V2O3(OH)3 (space group P-1) was studied in r²SCAN+U, where its electron effective mass me* at 12° to [1−10] equals 23 m0.

HgBrCl (space group P21/m) was studied in r²SCAN+rVV10, where its electron effective mass me* at 4° to [101] equals 0.23 m0, its electron effective mass me* at 9° to [10−1] equals 0.62 m0 and its electron effective mass along b equals 0.63 m0.

Within r²SCAN+rVV10, Cs3Pb2PaS6 (space group C2/m) is found to have an effective electron mass at 8° to the a direction of 15 m0, an electron effective mass along b of 23 m0 and a me* (8° from c*) of 32 m0.

RbCaFe2Br8 (space group P-1) was studied in r²SCAN+U+rVV10, where its me* (16° from c*) equals 26 m0.

C8H9BF5NS (space group P-1) was studied in r²SCAN+rVV10, where its effective electron mass at 24° to the a direction equals 0.90 m0, its electron effective mass at 25° from the normal to the ac plane equals 1.2 m0 and its me* at 13° from c equals 2.2 m0.

Within r²SCAN, Na5Li3Ti2S8 (space group C2/c) is found to have an effective electron mass at 9° to the a direction of 2.0 m0, an electron effective mass along b of 3.0 m0 and a me* (9° from c*) of 3.3 m0.

RbAu2SbSe4 (space group I222) was studied in r²SCAN+rVV10, where its electron effective mass along a equals 0.66 m0, its c-axis electron effective mass equals 0.80 m0 and its electron effective mass along b equals 0.87 m0.

Within r²SCAN, HgPuO4 (space group P2_1/c) is found to have a c-axis electron effective mass of 2.2 m0, an electron effective mass along b of 3.1 m0 and a conduction-band effective mass along the bc-plane normal of 5.6 m0.

AcZnIO6 (space group P312) was studied in r²SCAN, where its in-plane electron effective mass m*ab equals 0.59 m0 and its c-axis electron effective mass equals 0.54 m0.

Within r²SCAN+rVV10, RbNaZnBr4 (space group P2_1/m) is found to have an electron effective mass along b of 0.36 m0, a me* at 4° from c of 0.37 m0 and an electron mass in a direction 4° away from the perpendicular to the b–c plane of 0.39 m0.

Cd2GeSiP4 (space group I-4) was studied in r²SCAN, where its in-plane electron effective mass m*ab equals 0.32 m0 and its c-axis electron effective mass equals 0.31 m0.

Ba(BF4)F (space group Pmn2_1) was studied in r²SCAN, where its electron effective mass along b equals 0.57 m0, its electron effective mass along a equals 0.59 m0 and its c-axis electron effective mass equals 0.69 m0.